Formula	Symmetry	Case	Theory	Result	measured
Cd3ZnSTe3	R3m	+3% biaxial strain in the (11-20) plane	HSE06	a 4.519 Å; length of lattice vector c 45.03 Å; calculated density 5.254 g/cm^3; avg. NN distance rNN 2.697 Å; d_min(S–first shell) 2.582 Å; maximum first-shell S–neighbour separation r_max 2.734 Å	-
InScY2N4	Cmmm, No. 65	-	r²SCAN	a 6.694 Å; lattice parameter b 9.522 Å; length of lattice vector c 3.370 Å; calculated density 6.085 g/cm^3; avg. NN distance rNN 2.333 Å; d_min(Y–first shell) 2.377 Å	-
SnCdAg2S4	Pm, No. 6	uniaxial [100] strain of +4.5%	r²SCAN	a 7.084 Å; lattice parameter b 3.982 Å; length of lattice vector c 7.114 Å; calculated density 4.759 g/cm^3; avg. NN distance rNN 2.452 Å; d_min(S–first shell) 2.389 Å	unstrained SnCdAg2S4 (orthorhombic): density = 4.9521 g/cm³ (X-ray density)
AlLuY2O	P4/mmm, No. 123	5 GPa	r²SCAN	a 4.661 Å; length of lattice vector c 4.483 Å; calculated density 6.749 g/cm^3; avg. NN distance rNN 2.475 Å; d_min(Lu–first shell) 2.241 Å; maximum first-shell Lu–neighbour separation r_max 2.241 Å	-
Cu2GeS3	Imm2, No. 44	uniaxial [010] strain of -0.75%	r²SCAN	a 3.749 Å; lattice parameter b 11.02 Å; length of lattice vector c 5.298 Å; calculated density 4.489 g/cm^3; avg. NN distance rNN 2.244 Å; d_min(Cu–first shell) 2.271 Å	unstrained Cu2GeS3 (high-temperature, F-43m): density = 4.45 g/cm³
Mg5CdZn2O8	P4/mmm	at 10 GPa	HSE06	a 3.006 Å; length of lattice vector c 16.89 Å; calculated density 5.359 g/cm^3; avg. NN distance rNN 2.054 Å; d_min(O–first shell) 2.019 Å; maximum first-shell O–neighbour separation r_max 2.310 Å	-
In4RbI5	I4/m, No. 87	(001)-plane biaxial strain: +0.75%	HSE06	a 11.34 Å; length of lattice vector c 7.112 Å; calculated density 4.279 g/cm^3; avg. NN distance rNN 3.498 Å; d_min(Rb–first shell) 3.556 Å; maximum first-shell Rb–neighbour separation r_max 3.701 Å	-
CdCuAgGeSe4	I-4, No. 82	-	r²SCAN	a 5.887 Å; length of lattice vector c 11.39 Å; calculated density 5.656 g/cm^3; avg. NN distance rNN 2.464 Å; average distance between Se and its 4 nearest neighbours 2.528 Å	-
CaNi3Al2	P6/mmm	at 8 GPa	r²SCAN	a 5.115 Å; length of lattice vector c 3.707 Å; calculated density 5.341 g/cm^3; avg. NN distance rNN 2.467 Å; d_min(Ni–first shell) 2.370 Å; maximum first-shell Ni–neighbour separation r_max 2.557 Å	-
SnAuSb	P213, No. 198	-	r²SCAN	a 6.687 Å; calculated density 9.716 g/cm^3; avg. NN distance rNN 2.774 Å	-
VWS2Se2	P3m1, No. 156	-	r2SCAN+D3(BJ)	a 3.238 Å; length of lattice vector c 12.54 Å; calculated density 6.664 g/cm^3; avg. NN distance rNN 2.422 Å	-
ZrSe2Br2	C2/m, No. 12	-	HSE06+D3	a 6.784 Å; lattice parameter b 12.43 Å; length of lattice vector c 7.224 Å; calculated density 4.781 g/cm^3; avg. NN distance rNN 2.553 Å; angle between the a and c axes of the conventional cell 111.2 degrees	-